Computed values

With r2SCAN meta-GGA, we obtain for the (10-10) surface of GeSi7C8 (space group P6_3mc, no. 186) (remark: may be polar) a surface energy γ of 3.07 J m⁻². With r²SCAN+rVV10, we obtain for the (111) surface of OsGe2 (space group C2/m, no. 12) a surface energy γ of 1.74 J m⁻². With r2SCAN meta-GGA, we obtain for the (100) surface of Mn3Co (space group P4/mmm, no. 123) a surface energy γ of 1.99 J m⁻². Calculations on the (20-25) surface of Ca3SnO (space group R-3m) with r2SCAN meta-GGA yield a surface energy γ of 1.00 J m⁻². With r2SCAN meta-GGA, we obtain for the (211) surface of Fe3Te4 (space group Fd-3m, no. 227) a surface energy γ of 0.37 J m⁻². Calculations on the (201) surface of Ag8InAl6TcF32 (space group P-1, no. 2) with r2SCAN meta-GGA (remark: perhaps lowered by a distortion) yield a surface energy γ of 0.51 J m⁻². Calculations on the (110) surface of PbBr2 (space group Pca2_1, no. 29) with r²SCAN+rVV10 yield a surface energy γ of 0.23 J m⁻². Calculations on the (112) surface of ErPdGa2 (space group Cmcm, no. 63) with r2SCAN meta-GGA yield a surface energy γ of 1.36 J m⁻². With r²SCAN+rVV10, we obtain for the (023) surface of SrCuInS3 (space group Cmcm, no. 63) a surface energy γ of 0.68 J m⁻². Calculations on the (103) surface of Sr12Ti10GeSiO36 (space group P2/m, no. 10) with r2SCAN meta-GGA yield a surface energy γ of 1.26 J m⁻². Calculations on the (12-32) surface of NdAlO3 (space group R-3c) with r2SCAN meta-GGA yield a surface energy γ of 1.66 J m⁻². With r2SCAN meta-GGA, we obtain for the (4-3-11) surface of Lu6MgPt7 (space group R-3, no. 148) a surface energy γ of 1.36 J m⁻². With r²SCAN+rVV10, we obtain for the (010) surface of Cd2RuCl6 (space group Pnnm) a surface energy γ of 0.47 J m⁻². With r2SCAN meta-GGA, we obtain for the (001) surface of Sr3Nb2O7 (space group I4/mmm, no. 139) a surface energy γ of 0.85 J m⁻². With r2SCAN meta-GGA, we obtain for the (31-1) surface of SiB12C2 (space group Cm, no. 8) (remark: may be polar) a surface energy γ of 2.97 J m⁻². Calculations on the (100) surface of Bi8In3IrTa3AsO28 (space group P1, no. 1) with r2SCAN meta-GGA (remark: may be polar) yield a surface energy γ of 0.87 J m⁻². Calculations on the (0001) surface of GaNb3O6 (space group P63/mcm) with r2SCAN meta-GGA yield a surface energy γ of 0.53 J m⁻². Calculations on the (110) surface of Na14Li (space group I4/m) with r2SCAN meta-GGA yield a surface energy γ of 0.24 J m⁻². Calculations on the (111) surface of BaLa2MnO5 (space group I4/mcm) with r²SCAN+U yield a surface energy γ of 0.93 J m⁻². With r²SCAN+rVV10, we obtain for the (001) surface of ScIn22MoSe30S6 (space group Cm, no. 8) a surface energy γ of 0.49 J m⁻². With r2SCAN meta-GGA, we obtain for the (10-11) surface of CuBe3AlO5 (space group P6_3mc, no. 186) (remark: may be polar) a surface energy γ of 1.60 J m⁻². With r2SCAN meta-GGA, we obtain for the (11-21) surface of AlB2-type YB2 a surface energy γ of 1.86 J m⁻². Calculations on the (20-1) surface of PbSn3O8 (space group P2/m) with r²SCAN+rVV10 yield a surface energy γ of 1.42 J m⁻². Calculations on the (010) surface of BaAl2Te4 (space group Cccm) with r²SCAN+rVV10 yield a surface energy γ of 0.43 J m⁻². With r2SCAN meta-GGA, we obtain for the (10-14) surface of Zr2CN (space group R-3m, no. 166) a surface energy γ of 1.60 J m⁻². Calculations on the (331) surface of La2Ce2O7 (space group Fd-3m) with r2SCAN meta-GGA yield a surface energy γ of 0.94 J m⁻². With r2SCAN meta-GGA, we obtain for the (051) surface of Sc5Hf2Ta3Os10 (space group Immm, no. 71) a surface energy γ of 3.07 J m⁻². Calculations on the (113) surface of ZnAl2GeSb4 (space group P-42m) with r²SCAN+rVV10 yield a surface energy γ of 0.76 J m⁻². Calculations on the (011) surface of LuCuS2 (space group Pnma, no. 62) with r2SCAN meta-GGA (remark: perhaps lowered by a distortion) yield a surface energy γ of 0.60 J m⁻². Calculations on the (110) surface of Ga2MoO6 (space group P4_2/mnm, no. 136) with r2SCAN meta-GGA yield a surface energy γ of 0.57 J m⁻². Calculations on the (10-17) surface of BaB2O4 (space group R-3) with r2SCAN meta-GGA yield a surface energy γ of 0.48 J m⁻². With r²SCAN+rVV10, we obtain for the (001) surface of GdBi6Ge5SbTe14 (space group Cm) a surface energy γ of 0.16 J m⁻².